Computed values

Calculations on the 1L WSSe (S side down)/IrO2(110) interface with r2SCAN+rVV10 with HSE06 band edges (remark: this method failed a lab check: a barrier's change between two contacts, against spectra) yield an electron barrier of 1.26 eV and a hole barrier of 0.673 eV.
With r2SCAN+rVV10 with HSE06 band edges, we obtain for an Al(100) (Fm-3m) contact on BiOI(001) (P4/nmm), fit 2 (remark: this method failed a lab check: a barrier's change between two metals on one substrate) an electron barrier of -0.311 eV and a hole barrier of 2.32 eV.
With r2SCAN with HSE06 band edges, we obtain for TaGe2 on Ge(111) an electron barrier of 0.667 eV and a hole barrier of -0.0144 eV.
Calculations on a NbIr(100) (P4/mmm) contact on La2O3(0001) (P-3m1), fit 3 with r2SCAN+rVV10 with HSE06 band edges (remark: this method failed a lab check: a barrier's change between two metals on one substrate) yield an electron barrier of 0.788 eV and a hole barrier of 4.49 eV.
Calculations on a TbHg(100) (Pm-3m) contact on BaF2(111) (Fm-3m) with r2SCAN+rVV10 with HSE06 band edges (remark: this method failed a lab check: a barrier's change between two metals on one substrate; 4f levels left out) yield an electron barrier of 1.19 eV and a hole barrier of 7.64 eV.
Calculations on an amorphous AlO1.09N0.27 gate dielectric on 4H-SiC with r2SCAN with hybrid band edges (remark: a learned potential made the glass; this method failed a lab check: barrier for electrons) yield an electron barrier of 0.605 eV.
Calculations on a Mg(0001) (P6_3/mmc) contact on BaO2(001) (I4/mmm) with r2SCAN+rVV10 with HSE06 band edges (remark: this method failed a lab check: a barrier's change between two metals on one substrate) yield an electron barrier of 0.814 eV and a hole barrier of 3.04 eV.
With r2SCAN with HSE06 band edges, we obtain for SiGe(110) contacted by Pd an electron barrier of 0.756 eV and a hole barrier of 0.278 eV.
Calculations on a C(0001) (P6_3/mmc) contact on CaSe(100) (Fm-3m) with r2SCAN+rVV10 with HSE06 band edges (remark: this method failed a lab check: a barrier's change between two metals on one substrate) yield an electron barrier of 2.37 eV and a hole barrier of 0.479 eV.
With r2SCAN+rVV10 with HSE06 band edges, we obtain for a Tb(10-11) (P6_3/mmc) contact on SiO2(001) (I-42d), fit 2 (remark: this method failed a lab check: a barrier's change between two metals on one substrate; 4f levels left out) an electron barrier of 1.88 eV and a hole barrier of 5.95 eV.
Calculations on the 1L MoSi2N4/Al(111) interface with r2SCAN+rVV10 with HSE06 band edges (remark: this method failed a lab check: a barrier's change between two contacts, against spectra) yield an electron barrier of 0.212 eV and a hole barrier of 2.17 eV.
With r2SCAN+rVV10 with HSE06 band edges, we obtain for an YSi2(10-11) (P6/mmm) contact on BaSe3(101) (P-42_1m) (remark: this method failed a lab check: a barrier's change between two metals on one substrate) an electron barrier of 0.481 eV and a hole barrier of 1.38 eV.
With r2SCAN+rVV10 with HSE06 band edges, we obtain for a Nb5Te4(110) (I4/m) contact on CaGe2O5(10-1) (P-1) (remark: this method failed a lab check: a barrier's change between two metals on one substrate) an electron barrier of 0.222 eV and a hole barrier of 4.45 eV.
Calculations on Fm-3m Ir(100) on Pnma YScO3(100), fit 2 with r2SCAN+rVV10 with HSE06 band edges (remark: this method failed a lab check: a barrier's change between two metals on one substrate) yield an electron barrier of 3.00 eV and a hole barrier of 3.30 eV.
Calculations on a BaPd(010) (Cmcm) contact on SrY2O4(100) (Pnma), fit 3 with r2SCAN+rVV10 with HSE06 band edges (remark: this method failed a lab check: a barrier's change between two metals on one substrate) yield an electron barrier of 1.24 eV and a hole barrier of 4.06 eV.
Calculations on I41/amd Sn(110) on R-3m NaScO2(0001) with r2SCAN+rVV10 with HSE06 band edges (remark: this method failed a lab check: a barrier's change between two metals on one substrate) yield an electron barrier of 4.99 eV and a hole barrier of 0.797 eV.
Calculations on a Ni3Se2(10-11) (R32) contact on BaAgSb(0001) (P6_3/mmc), fit 2 with r2SCAN+rVV10 with HSE06 band edges (remark: this method failed a lab check: a barrier's change between two metals on one substrate) yield an electron barrier of 0.813 eV and a hole barrier of -0.458 eV.
With r2SCAN+rVV10 with HSE06 band edges, we obtain for a Li(100) (Im-3m) contact on Mg2SiO4(100) (Pnma) (remark: this method failed a lab check: a barrier's change between two metals on one substrate) an electron barrier of 1.25 eV and a hole barrier of 5.53 eV.
With r2SCAN+rVV10 with HSE06 band edges, we obtain for the 1L ZrS3/Zn(10-10) interface (remark: this method failed a lab check: a barrier's change between two contacts, against spectra) an electron barrier of 0.119 eV and a hole barrier of 1.90 eV.
With r2SCAN+rVV10 with HSE06 band edges, we obtain for Fm-3m Th(110) on P63/mmc Na3As(10-10), fit 2 (remark: this method failed a lab check: a barrier's change between two metals on one substrate) an electron barrier of -0.330 eV and a hole barrier of 1.05 eV.
With r2SCAN with HSE06 band edges, we obtain for ZnSe(110) contacted by CaSi (remark: this method failed a lab check: a barrier's change between two contacts on one III–V crystal; this method failed a lab check: a barrier's change between two nitrides or other such compounds on Si or Ge) an electron barrier of 0.123 eV and a hole barrier of 2.17 eV.
Calculations on ZnTe(110) contacted by Y3Si5 with r2SCAN with HSE06 band edges (remark: this method failed a lab check: a barrier's change between two contacts on one III–V crystal; this method failed a lab check: a barrier's change between two nitrides or other such compounds on Si or Ge) yield an electron barrier of 0.951 eV and a hole barrier of 1.01 eV.
Calculations on Pm-3m TiTc(100) on I-42d SiO2(001) with r2SCAN+rVV10 with HSE06 band edges (remark: this method failed a lab check: a barrier's change between two metals on one substrate) yield an electron barrier of 2.43 eV and a hole barrier of 5.40 eV.
Calculations on a CuSe2(010) (Pnnm) contact on Si2N2O(100) (Cmc2_1), fit 2 with r2SCAN+rVV10 with HSE06 band edges (remark: this method failed a lab check: a barrier's change between two metals on one substrate) yield an electron barrier of 4.04 eV and a hole barrier of 2.61 eV.